crystal  symmetry  system  method  remark  result
CaRuSn  P4/nmm  -  DFT-HSE06  -  DOS within ~0.2 eV of EF 0.214 states/eV per atom
Ti2Ga3  P4/m  (110) surface, 4.4 Å film  BEEF-vdW  -  DOS within ~0.2 eV of EF 1.382 states/eV per atom
In5PAs4  I4/mmm, no. 139  (100)-oriented surface, t_film = 7.9 Å  DFT-PBEsol  doubtful  DOS within ~0.2 eV of EF 0.517 states/eV per atom
Ru4VZr5  P4/mmm, no. 123  (110)-oriented surface, t_film = 4.6 Å  DFT-r2SCAN  not the ground state; doubtful  DOS within ~0.2 eV of EF 0.815 states/eV per atom
Co2RhLa6  P-31m, no. 162  -  DFT-PBEsol  -  DOS within ~0.2 eV of EF 1.067 states/eV per atom; GH 11.08 GPa; Hill-averaged Young's modulus 28.87 GPa; second-order elastic constant C11 50.24 GPa; second-order elastic constant C12 18.49 GPa; second-order elastic constant C13 13.15 GPa
NiGe  P6/mmm  -  DFT (LDA)  -  DOS within ~0.2 eV of EF 0.635 states/eV per atom
Cu2In  Cmcm  (001) surface, 8.5 Å film  DFT-HSE06  -  DOS within ~0.2 eV of EF 0.326 states/eV per atom
AuPtRh2Mg4  R-3m, no. 166  (10-10)-oriented surface, t_film = 3.8 Å  DFT-HSE06  doubtful  DOS within ~0.2 eV of EF 0.325 states/eV per atom